Crystal  Space group  System  Theory  Remark  ¹⁴N NQCC [MHz]  net spin within the atom's Voronoi cell [electrons]
gallium(III) nitride  -  Fe at the Ga position next to Cd at the Ga position, charge 0, spin 2, about C1 symmetry, nucleus: N with 3 Ga at 1.95 to 1.97 Å and 1 Fe at 1.96 Å, 1.96 Å from the atom with the most spin  r2SCAN on HSE06 geometries  -  -0.72  0.181
aluminum nitride  -  Sc at the Al position next to Hf at the Al position, charge 0, spin 1/2, about C1 symmetry, nucleus: N with 3 Al at 1.87 to 1.90 Å and 1 Hf at 2.09 Å, 4.88 Å from the atom with the most spin  r2SCAN on HSE06 geometries  -  -0.90  0.032
boron nitride  F-43m  Zn at the B position, charge 0, spin 1/2, about C3v symmetry, nucleus: N with 4 B at 1.56 to 1.57 Å, 2.38 Å from the atom with the most spin, mean of 3 alike  r2SCAN on HSE06 geometries  -  0.31  0.049
beta-silicon nitride  P6_3/m  O interstitial next to Hf at the Si position, charge -1, spin 1/2, about C1 symmetry, nucleus: N with 2 Si at 1.70 to 1.78 Å and 1 Hf at 2.08 Å, 2.06 Å from the atom with the most spin  r2SCAN on HSE06 geometries  this charge is never the stable one  1.88  0.471